Simulation summary

crystal; system; theory; remark; minimum energy thermochemically required for the reaction at 0 K [eV]
reaction TaCl3(OH)(g) + e⁻ → TaCl2(OH)⁺(g) + Cl(g) + 2e⁻; -; CCSD(T)//ωB97X-D3(BJ); not checked against measurements; 11.37
the gas-phase dissociative electron attachment e⁻ + CF3COF → CF2CFO⁻ + F; parent molecule: trifluoroacetyl fluoride; B2GP-PLYP-D3(BJ)//ωB97X-D3(BJ); not checked against measurements; 2.82
Cl-loss channel forming WFCl2⁻ in DEA to gaseous WFCl3; -; B2GP-PLYP-D3(BJ)//ωB97X-D3(BJ); "not checked against measurements; a ground state's spin is unsure"; 2.43
Cl⁻ formation from gaseous GaF2Cl by electron-induced ion-pair dissociation, leaving GaF2⁺; -; PBE0-D3(BJ)//ωB97X-D3(BJ); not checked against measurements; 9.83
gas-phase dissociative ionization e⁻ + Nb(OEt) → Nb⁺ + OEt + 2 e⁻; -; PBE0-D3(BJ)//ωB97X-D3(BJ); "not checked against measurements; an atom's spin-orbit lowering may be too small; a structure keeps a stray imaginary mode"; 10.89
dissociative electron capture by gaseous WOF4(AsH3) to form atomic oxygen and WF4(AsH3)⁻ (a loose cluster of fragments); -; PBE0-D3(BJ)//ωB97X-D3(BJ); not checked against measurements; 5.32
gas-phase ion-pair formation e⁻ + Si(OH)(OEt) → Si(OEt)⁺ + OH⁻ + e⁻; -; ωB97M-V//ωB97X-D3(BJ); not checked against measurements; 9.58
the gas-phase dissociative electron attachment e⁻ + GeMe3(CH2tBu) → GeMe3 + CH2tBu⁻; -; PBE0-D3(BJ)//ωB97X-D3(BJ); not checked against measurements; 3.21
electron-induced heterolysis GaCl(NH2) → GaCl⁺ + NH2⁻ in the gas phase; -; B2GP-PLYP-D3(BJ)//ωB97X-D3(BJ); not checked against measurements; 10.57
NH3⁺ + In⁻ ion-pair channel in gas-phase electron–In(NH3) collisions; -; ωB97M-V//ωB97X-D3(BJ); "not checked against measurements; an atom's spin-orbit lowering may be too small"; 10.12
the gas-phase ion-pair formation e⁻ + SiF3(dmp) → SiF2(dmp)⁺ + F⁻ + e⁻; dmp: 3-dimethylaminopropyl; PBE0-D3(BJ)//ωB97X-D3(BJ); not checked against measurements; 7.87
reaction HNiPr2(g) + e⁻ → (CH3)2CHNHC(CH3)2⁺(g) + H(g) + 2e⁻; parent molecule: diisopropylamine; PBE0-D3(BJ)//ωB97X-D3(BJ); -; 8.46
gas-phase dissociative ionization e⁻ + BCl3(NHMe2) → BCl2(NHMe2) + Cl⁺ + 2 e⁻; -; r²SCAN-D4//ωB97X-D3(BJ); not checked against measurements; 17.81
gas-phase dissociative electron attachment e⁻ + AlBr3(SMe2) → AlBr2(SMe2) + Br⁻; -; CCSD(T)//ωB97X-D3(BJ); not checked against measurements; 1.22
O2CH⁻ formation via Co atom loss upon electron attachment to gas-phase Co(O2CH); -; ωB97M-V//ωB97X-D3(BJ); not checked against measurements; 0.70
Cl⁻ formation from gaseous GeCl3(NH2) by electron-induced ion-pair dissociation, leaving GeCl2(NH2)⁺; -; B2GP-PLYP-D3(BJ)//ωB97X-D3(BJ); not checked against measurements; 7.97
gas-phase Mn(OAc)⁺ production via e⁻ + Mn(OAc)2 → Mn(OAc)⁺ + OAc + 2e⁻; -; B2GP-PLYP-D3(BJ)//ωB97X-D3(BJ); not checked against measurements; 11.86
gas-phase dissociative electron attachment e⁻ + MgH(tBu) → MgH⁻ + tBu; -; r²SCAN-D4//ωB97X-D3(BJ); not checked against measurements; 0.96
gas-phase dissociative electron attachment e⁻ + W(iPr)F5 → WF5⁻ + iPr; -; ωB97M-V//ωB97X-D3(BJ); not checked against measurements; -0.57
the gas-phase dissociative electron attachment e⁻ + TeS2 → TeS⁻ + S; -; r²SCAN-D4//ωB97X-D3(BJ); not checked against measurements; 0.76
gas-phase dissociative ionization e⁻ + SiPh(OMe)3 → Si(OMe)3 + Ph⁺ + 2 e⁻; -; B2GP-PLYP-D3(BJ)//ωB97X-D3(BJ); not checked against measurements; 12.78
dissociative electron attachment to gas-phase SiCl2(C2H4) producing SiCl2⁻ and C2H4; -; r²SCAN-D4//ωB97X-D3(BJ); not checked against measurements; -0.17
gas-phase dissociative ionization e⁻ + isoprene → CH2CHC(CH2)2⁺ (rearranged) + H + 2 e⁻; parent molecule: 2-methyl-1,3-butadiene; B2GP-PLYP-D3(BJ)//ωB97X-D3(BJ); this method's mean absolute error is over its lab check's limit; 11.68
dissociative ionization of gaseous IrCl(OH) by electron impact to give IrCl + OH⁺ + 2 e⁻; -; ωB97M-V//ωB97X-D3(BJ); not checked against measurements; 16.75
F⁻ formation from gaseous OsO3F by electron-induced ion-pair dissociation, leaving OsO3⁺; -; ωB97M-V//ωB97X-D3(BJ); not checked against measurements; 10.61
loss of Cl⁻ from TiCl2Br on gas-phase electron attachment to leave neutral TiClBr; -; ωB97M-V//ωB97X-D3(BJ); not checked against measurements; 0.76
electron-induced heterolysis Ta(NH2)5 → Ta(NH2)4⁺ + NH2⁻ in the gas phase; -; ωB97M-V//ωB97X-D3(BJ); not checked against measurements; 7.90
loss of Br⁻ from MgBr2 on gas-phase electron attachment to leave neutral MgBr; -; ωB97M-V//ωB97X-D3(BJ); not checked against measurements; 0.86
gas-phase dissociative electron attachment e⁻ + HfMe4 → HfMe3⁻ + CH3; -; r²SCAN-D4//ωB97X-D3(BJ); not checked against measurements; 2.96
gas-phase dissociative ionization e⁻ + AlMe2(SiMe3) → AlMe2 + SiMe3⁺ + 2 e⁻; -; B2GP-PLYP-D3(BJ)//ωB97X-D3(BJ); not checked against measurements; 9.07
Cl-loss channel forming SiHFBr⁻ in DEA to gaseous SiHFClBr; -; ωB97M-V//ωB97X-D3(BJ); not checked against measurements; 2.58
electron-induced heterolysis Mo(OH)4 → Mo(OH)3⁺ + OH⁻ in the gas phase; -; ωB97M-V//ωB97X-D3(BJ); "not checked against measurements; a ground state's spin is unsure"; 9.39